First-principles data

TaTi2HfSi8 (Pm, monoclinic), neutral Si-site vacancy (site 4 of 8), 24 atoms per supercell, pure elements as reference
functional: PBEsol
remark: doubtful: it includes the strain energy of another functional's geometry
defect formation energy: 1.27 eV

Sc6InN7 (C2/m), neutral N vacancy (site 4 of 4), 42-atom cell, from the pure elements
functional: PBEsol
defect formation energy: 3.65 eV

ScInO3 (P63/mmc, hexagonal), neutral Sc self-interstitial, 30 atoms per supercell, pure elements as reference
functional: PBE+rVV10L
remark: doubtful: it includes the strain energy of another functional's geometry
defect formation energy: 0.91 eV

NiMnF4 (Cmmm, orthorhombic), neutral Ni-site vacancy, 24 atoms per supercell, pure elements as reference
functional: PBEsol
defect formation energy: 0.14 eV

NbTaAgLiO6 (C2, monoclinic), neutral Nb self-interstitial, 30 atoms per supercell, pure elements as reference
functional: SevenNet-0+D3(BJ) (machine-learned potential)
defect formation energy: 0.71 eV

Ti2ZrN3 (I4/mmm, tetragonal), neutral Ti-site vacancy, 30 atoms per supercell, pure elements as reference
functional: BLYP
remark: doubtful: it includes the strain energy of another functional's geometry
defect formation energy: 1.83 eV

Ga3Al2BAsSb5 (P1), neutral H interstitial, 24-atom cell, from the pure elements
functional: r2SCAN
defect formation energy: 0.34 eV

ZnMgSiO4 (Imma, orthorhombic), neutral Si-site vacancy, 28 atoms per supercell, pure elements as reference
functional: PBEsol
defect formation energy: 12.14 eV

H2InCrO4 (Pm, monoclinic), neutral H self-interstitial, 32 atoms per supercell, pure elements as reference
functional: PBE
defect formation energy: 1.61 eV

Bi3TeSe2 (P3m1, trigonal), neutral Se-site vacancy (site 3 of 4), 36 atoms per supercell, pure elements as reference
functional: rev-vdW-DF2
defect formation energy: 2.10 eV

CuAu-ordered Ga2PAs, neutral H at an interstitial site, referenced to the elemental phases, 32 atoms per supercell, biaxial ε_∥ = +1% in (001)
functional: WC
remark: doubtful: it includes the strain energy of another functional's geometry
defect formation energy: 1.53 eV

ZnMg3O4 (Pm, monoclinic), neutral O-site vacancy (site 3 of 4), 32 atoms per supercell, pure elements as reference
functional: PBEsol
defect formation energy: 6.21 eV

MgNaBO3 (C2/c, monoclinic), neutral Mg antisite on the Na site, 36 atoms per supercell, pure elements as reference
functional: SCAN
remark: doubtful: it includes the strain energy of another functional's geometry
defect formation energy: 2.74 eV

Pb2SSe (R-3m, rhombohedral), neutral S self-interstitial, 28 atoms per supercell, pure elements as reference
functional: PBE
defect formation energy: 1.28 eV

WMoS4 (P-6m2), neutral W-on-Mo antisite, 24-atom cell, from the pure elements
functional: PET-MAD-S 1.6+D3(BJ) (machine-learned potential)
defect formation energy: 0.18 eV

Pt3SnS4Se4 (P2/m, monoclinic), neutral S-site vacancy (site 2 of 2), 24 atoms per supercell, pure elements as reference
functional: rVV10
defect formation energy: 1.99 eV

Ga3PAs2 (P3m1, trigonal), neutral As-site vacancy (site 1 of 2), 24 atoms per supercell, pure elements as reference
functional: WC
remark: doubtful: it includes the strain energy of another functional's geometry
defect formation energy: 3.09 eV

Al6CuPt2 (P-3m1, trigonal), neutral Cu self-interstitial, 36 atoms per supercell, pure elements as reference
functional: LAK
remark: doubtful: it includes the strain energy of another functional's geometry
defect formation energy: -0.34 eV

WMo2Si6 (C222), neutral Mo vacancy, 36-atom cell, from the pure elements
functional: PBE
remark: doubtful: it includes the strain energy of another functional's geometry
defect formation energy: 2.76 eV

SnTaSe4 (P-3m1, trigonal), neutral Sn-site vacancy, 24 atoms per supercell, pure elements as reference
functional: PBE
remark: doubtful: it includes the strain energy of another functional's geometry
defect formation energy: 2.85 eV

GeHfO4 (P63mc), neutral Ge-on-Hf antisite, 36-atom cell, from the pure elements
functional: MACE-MPA-0 (machine-learned potential)
defect formation energy: 5.84 eV

Al4GaInN6 (P3m1, trigonal), neutral Al-site vacancy (site 3 of 4), 36 atoms per supercell, pure elements as reference
functional: PET-OMat-S (machine-learned potential)
defect formation energy: 8.72 eV

WMo3S6Se2 (P-6m2), neutral W-on-Mo antisite (site 1 of 2), 36-atom cell, from the pure elements
functional: MACE-MPA-0+D3(BJ) (machine-learned potential)
defect formation energy: 0.12 eV

GeSiO4 (Cmmm, orthorhombic), neutral Ge-site vacancy, 24-atom supercell at +2% (001) epitaxial strain ({001} in tetragonal indexing), pure-element chemical potentials
functional: PBEsol+D3
remark: doubtful: it includes the strain energy of another functional's geometry
defect formation energy: 10.31 eV